{"formula": "C2H6Br5SeTa", "sg": "Cmc21", "case": "+1.6% biaxial strain parallel to (100)", "xc": "r2SCAN+D3(BJ)", "remark": "doubtful", "effective mass of electrons [mₑ]": 4.04}
{"formula": "CTe2", "sg": "Pbcn", "xc": "MS1", "remark": "doubtful", "effective mass of electrons [mₑ]": 0.69}
{"formula": "KTlGe2H6", "sg": "Pm", "xc": "r²SCAN", "remark": "doubtful", "effective mass of electrons [mₑ]": 0.42}
{"formula": "La2Pd2O7", "sg": "Fd-3m", "xc": "GGA-PBEsol", "effective mass of electrons [mₑ]": 1.08}
{"formula": "GaSCl", "sg": "Amm2", "xc": "r2SCAN+D4", "effective mass of electrons [mₑ]": 0.32}
{"formula": "SiC", "sg": "P3m1", "case": "+2% biaxial strain parallel to (11-20)", "experiment": "unstrained SiC (α, wurtzite, P63mc): electron mass = 0.6 m_e", "xc": "MGGAC", "effective mass of electrons [mₑ]": 0.36}
{"formula": "Cu2InAlO4", "sg": "P2/m", "case": "-0.5% biaxial strain parallel to (100)", "xc": "r²SCAN", "effective mass of electrons [mₑ]": 0.57}
{"formula": "Mg4ZnCdSe6", "sg": "C2", "xc": "GGA-PBEsol", "remark": "doubtful", "effective mass of electrons [mₑ]": 0.26}
{"formula": "Y3ScO6", "sg": "R3", "case": "-0.8% axial strain in the [0001] direction", "xc": "AK13", "effective mass of electrons [mₑ]": 2.66}
{"formula": "Ag4SiGeS6", "sg": "P1", "xc": "TASK", "effective mass of electrons [mₑ]": 0.31}
{"formula": "Ca2HfO4", "sg": "I4/mmm", "xc": "HSE", "effective mass of electrons [mₑ]": 0.43}
{"formula": "C6Br6", "sg": "P21/c", "case": "-1.5% biaxial strain in the (100) plane", "xc": "rVV10", "effective mass of electrons [mₑ]": 0.55}